Computed values

Compound	Symmetry	Case	Theory	Remark	Result
CoNiSi4	Pmmn	Ga substituting for Si (10-fold site), 1 in 16	PBE	-	density of states N(E) averaged over approximately EF ± 0.4 eV 0.230 states/eV per atom
PtCu3Al6	P3m1	-	rev-vdW-DF2	-	density of states N(E) averaged over approximately EF ± 0.4 eV 0.251 states/eV per atom
TaNbSSe3	P3m1	-	PBE+D3(BJ)	doubtful	density of states N(E) averaged over approximately EF ± 0.4 eV 0.678 states/eV per atom
Li9Al4	C2/m	-	PBEsol	-	density of states N(E) averaged over approximately EF ± 0.4 eV 0.261 states/eV per atom
Ga2NAs	R3m	-	PBE	-	density of states N(E) averaged over approximately EF ± 0.4 eV 0.146 states/eV per atom
B2 MnPd	-	Cu dopant on a Pd site, substituted fraction x = 1/16	PBEsol	-	density of states N(E) averaged over approximately EF ± 0.4 eV 0.613 states/eV per atom; total magnetization of the cell 0.000 μ_B; largest single-site spin moment (m_max) 3.746 μ_B
V2AlGaO6	R3	-	PBEsol	doubtful	density of states N(E) averaged over approximately EF ± 0.4 eV 0.393 states/eV per atom; spin polarization near the Fermi level 94.26 %
C49 TiSi2	Cmcm	-	LDA	-	density of states N(E) averaged over approximately EF ± 0.4 eV 0.272 states/eV per atom
TiSnS4	C2/m	-	rev-vdW-DF2	-	density of states N(E) averaged over approximately EF ± 0.4 eV 0.239 states/eV per atom
ZrTi3N4	C2/m	Pb dopant on a Ti site (site 1 of 2), 16.7% Pb doping	r²SCAN	-	density of states N(E) averaged over approximately EF ± 0.4 eV 0.324 states/eV per atom
MnP-type PdGe	Pnma	(010) surface, 3.5 Å film	PBE	-	density of states N(E) averaged over approximately EF ± 0.4 eV 0.555 states/eV per atom
B2 CoAl	-	-	PBE	-	density of states N(E) averaged over approximately EF ± 0.4 eV 0.422 states/eV per atom
CaCu5	P6/mmm	-	PBE	-	density of states N(E) averaged over approximately EF ± 0.4 eV 0.406 states/eV per atom
ZrTiInC	P-6m2	neutral In vacancy defect (next to 6 In and 6 Zr), supercell of 32 atoms	LAK	-	density of states N(E) averaged over approximately EF ± 0.4 eV 0.378 states/eV per atom
CrMo3FeCoB4	Pm	-	PBE	-	density of states N(E) averaged over approximately EF ± 0.4 eV 0.718 states/eV per atom; spin polarization near the Fermi level -3.77 %; largest single-site spin moment (m_max) 1.785 μ_B; enthalpy of mixing ΔH_mix from the P4/m end members Mo4FeCoB4 and Cr4FeCoB4 14.73 meV atom⁻¹
AgPb	Pm-3m	-	r²SCAN	-	density of states N(E) averaged over approximately EF ± 0.4 eV 0.323 states/eV per atom; ΔE_mix vs. Im-3m Pb and Im-3m Ag 87.98 meV atom⁻¹